Compound, Space group, Case, Functional, Remark, Conduction-band effective mass [mₑ], experiment
Lu2TaNbO8, I-4m2, -, DFT (r2SCAN), -, 1.05, -
P-gold(I) bromide, -, -, rev-vdW-DF2, -, 0.62, -
K2ReI4Cl2, I4/mmm, -, RPBE, doubtful, 0.99, -
ThSe3, P21/m, -, DFT (LDA), -, 0.37, -
Si3GeAs4O2, P1, -, DFT-PBEsol, -, 0.33, -
BiSbSe2Te, C2/m, -, PBE+D3, doubtful: the gap is so narrow that the bands may be inverted, 0.11, -
Mg2PCl, P-6m2, -, DFT (r2SCAN), -, 0.32, -
indium phosphide, I-4m2, -, DFT-PBE, -, 0.04, InP (F-43m): electron mass 0.079 m_e (band edge)
Cd2Zn2SSe3, Pm, -, DFT-PBEsol, -, 0.09, -
titanium(IV) chloride, C2/c, -, DFT (r2SCAN), doubtful, 5.35, -
Hf2O2STe, P21, -, DFT-PBE, -, 0.94, -
silicon disulfide, P4_2/nmc, "two-dimensional crystal, 1 layer thick", rSCAN, -, 0.28, -
Mg4Zn2CdO7, C2/m, -, r2SCAN+rVV10, -, 0.29, -
ordered WSe1.5Te0.5, C2/m, "two-dimensional crystal, 1 layer thick", r2SCAN+D3(BJ), -, 0.38, -
Cd3WN4, Pmn2_1, -, GLLB-SC, -, 0.68, -
SnSi5N8, Pm, -, DFT (r2SCAN), -, 0.53, -